First-principles data

When the Sn-Sn pair (Sn_Hf–Sn_Hf) in monoclinic HfO2 (P2_1/c) is calculated with hybrid DFT (HSE06) (remark: some electrons of Sn_Hf–Sn_Hf(-4) may be the host's own; the host may rearrange around Sn_Hf–Sn_Hf(-4)), the binding energy (positive if they attract) (Sn_Hf(-2) + Sn_Hf(-2) → Sn_Hf–Sn_Hf(-4)) is -0.53 eV.